r2SCAN+rVV10 gives initially bare Mo(100), after adsorbing 10.1 N per nm² (0.79 nm² cell) (remark: a rebuilt layer, which a real surface needn't reach; r2SCAN+rVV10's magnetism here may be an artefact) a mean Bader charge before the modification (surface Mo bonded to 1 N of the added atoms) of 0.05 e, a mean Bader charge after the modification (surface Mo bonded to 1 N of the added atoms) of 0.34 e, a mean length of the intact back bonds to Mo before the modification (surface Mo bonded to 1 N of the added atoms) of 2.695 Å and a mean length of the intact back bonds to Mo after the modification (surface Mo bonded to 1 N of the added atoms) of 2.774 Å.
r2SCAN+rVV10 gives wurtzite AlN co-doped with B (8.33% of cation sites) and La (8.33% of cation sites) (stress-free, one quasi-random Al40B4La4N48 cell) a mean Born effective charge of N (perpendicular to c) of -2.66 e and a mean Born effective charge of N (along c) of -2.82 e.
PBE0-D3(BJ)/SMD//B3LYP-D4 gives Si–Ge bond oxidation by peracetic acid in water (SiH(GeH$_{3}$)F–GeH$_{3}$ cluster model of SiGe) (3 further explicit waters, etchant at 1 mol/L, multistep oxidation) (remark: this method missed its lab check; in ωB97M-V/SMD it lies below a neighboring minimum, so is no barrier from that side) a Gibbs energy of the first transition state relative to the separated reactants (Si-O forms and H transfer, 25 °C) of 37.2 kJ/mol.
r2SCAN+rVV10 gives a vacancy of Al paired with O in place of N at the 180° domain wall on (10-10) in wurtzite AlN (the zigzag inversion boundary IDB*, charge -2, defect at (0.333, 0.667, 0) and (0.333, 0.667, -0.5) of the non-polar parent's cell, one defect per 93 Å² of wall) (remark: not checked against measurements; the defect partly reverses its neighbours; uncorrected for its images' field, which can attract the wall) a binding energy to the wall (positive if they attract) of 0.140 eV and a size of its energy difference between the two domains of 0.875 eV.
r2SCAN+rVV10 gives rock salt AlN with Ca on 4.17% of the cation sites and Ti on 4.17% of the cation sites (stress-free, one quasi-random Al44Ca2Ti2N48 cell) an effective coordination number of Al of 5.9, a mean bond length of Al of 2.030 Å, an effective coordination number of Ti of 6.0, a mean bond length of Ti of 2.057 Å, an effective coordination number of Ca of 6.0 and a mean bond length of Ca of 2.215 Å.
one-shot HSE06 on r2SCAN+rVV10 orbitals and geometries predicts that a free-standing (100) slab of antipolar orthorhombic (Pbca) ZrO$_{2}$ with 6 cation layers (indexed on a 10.1 × 5.3 × 5.1 Å cell, with 2 NH3 taken up on each face per 27 Å² cell) (remark: this method missed its lab check; sensitive to the arrangement of H; the k-mesh can miss a band edge) has an ionisation energy (from the bulk band edge, mean of both faces) of 5.41 eV.
LAK + Boltzmann transport with a constant mean free path predicts that Li$_{7}$Pb$_{2}$ (P-3m1) (r2SCAN structure) (remark: not checked against measurements) has a transverse orbital magnetoresistance Δρ/ρ (averaged over three axes, with field times mean free path at 100 T nm) of 1.6 %, a transverse orbital magnetoresistance Δρ/ρ (averaged over three axes, with field times mean free path at 1000 T nm) of 49 %, a longitudinal orbital magnetoresistance Δρ/ρ (averaged over three axes, with field times mean free path at 100 T nm) of 0.58 % and a longitudinal orbital magnetoresistance Δρ/ρ (averaged over three axes, with field times mean free path at 1000 T nm) of 11 %.
HSE06 on r2SCAN geometries gives substitutional Al solute on the Zn site at a coherent (111) twin boundary in zinc monoselenide (F-43m) (a rotation twin, charge +1) (remark: not checked against measurements) a segregation energy (on the site nearest the fault plane, negative if bound, from the side of the polar fault on which the guest's energy is lower) of 0.008 eV and a segregation energy (on the lowest site near the fault, negative if bound, from the side of the polar fault on which the guest's energy is lower) of -0.009 eV.
DFT-PBEsol gives a 4-atom Mo cluster on Ag(111) (lowest form found, unreacted with the surface) (remark: the same calculation in r2SCAN+rVV10 missed its lab check; rests on an intact structure that is metastable against reacting with the surface) a binding energy per atom against isolated adatoms (positive if bound) of 2.37 eV, an energy to detach one atom as an isolated adatom of 2.90 eV, an energy per atom relative to the bulk metal of 2.51 eV, a binding energy per atom against free atoms (positive if bound) of 4.61 eV and an energy to split into adsorbed clusters of 2 and 2 atoms of 1.97 eV.
r2SCAN+rVV10 gives the reaction CH3Cl(g) → CH3* + Cl* (dissociative adsorption; CH3 goes to the Si atom and Cl to the C atom) at an atom of a step's edge and the lower terrace's nearest (bare Si and bare C) on otherwise H-covered 4H-SiC(000-1) with bilayer steps (2.62 nm² cell) (remark: not checked against measurements) an adsorption energy before reaction (negative if bound) of -0.68 eV, a reaction energy (from the separated reactants to the product) of -2.59 eV and a reaction energy (from the separated reactants to the product, at the best site found) of -3.74 eV.
harmonic transition-state theory on RPBE//rev-vdW-DF2 gives cyclo[C(CH$_{2}$CH$_{3}$)CH$_{2}$CH$_{2}$CHCHCH]_ads → cyclo[C(CH$_{2}$CH$_{3}$)CH$_{2}$CHCHCHCH]_ads + H_ads at the ruthenium (10-11) surface a log10 of the forward rate constant in s⁻¹ (200 °C) of 12.1, a log10 of the forward rate constant in s⁻¹ (300 °C) of 12.3, a log10 of the forward rate constant in s⁻¹ (400 °C) of 12.4, a log10 of the backward rate constant in s⁻¹ (300 °C, per site at unit coverages) of 8.4 and a log10 of the reaction probability per collision from the gas (300 °C) of 0.0.
HSE06-D3(BJ)//r2SCAN+rVV10 predicts that the reaction NH3(g) + CH3* → NH2* + CH4(g) (exchange with a surface group; the molecule's H atom bonds to the surface group's C atom, and the rest of the molecule stays on the surface) at a surface Ga atom on otherwise clean (11-20)-oriented GaN surface (a neighbouring N bears H, 1.14 nm² cell) (remark: not checked against measurements) has an adsorption energy before reaction (negative if bound) of -1.78 eV and a reaction energy (from the separated reactants to the separated products) of 0.31 eV.
B3LYP-D4/C-PCM with 12 explicit outer waters predicts that [ZrCl(OH)$_{3}$(H$_{2}$O)$_{2}$](aq) (octahedral, singlet) has a mean bond length from Zr to Cl of 2.603 Å, a mean bond length from Zr to hydroxide of 2.010 Å, a mean bond length from Zr to water of 2.298 Å, a number of hydrogen bonds donated to the outer waters of 6 and a number of hydrogen bonds accepted from the outer waters of 5.
HSE06 on r2SCAN geometries gives an O atom (neighbours Ga at 1.88 Å (which has 4 O), In at 2.10 Å (4 O), In at 2.12 Å (5 O); 2.56 Å from the defect) at an O vacancy (charge +2; the missing O was bonded to 3 In; nearest metals In at 2.6 Å, In at 2.6 Å, In at 2.7 Å, In at 3.1 Å and In at 3.5 Å) in amorphous multicomponent oxide with In, Ga and Zn cations in a mole ratio of 3:1:1 (remark: such values missed their lab check; a learned potential made the glass) a quadrupole coupling C_Q of ¹⁷O of 5.86 MHz and a field-gradient asymmetry η of 0.26.
DD-PBE0 on r2SCAN geometries predicts that an Ru atom dissolved interstitially in amorphous La$_{2}$O$_{3}$ (charge 0, mean over cells' lowest sites) (remark: not checked against measurements; a learned potential made the glass; the glass settled further in some cells) has a solution energy (against a free Ru atom) of -3.29 eV.
DD-PBE0 on r2SCAN geometries gives an extra K atom in hydrogenated amorphous silicon carbonitride (SiCN:H) with 21% H (Fermi level at mid-gap) (remark: not checked against measurements; the glass is a bond-switching model; the guest binds to a flaw of the glass in some cells) a most stable charge state of 1 e.